Computed values

r2SCAN predicts that BaCu2CdF8 [I422] has a volume of 14.1 Å^3/atom.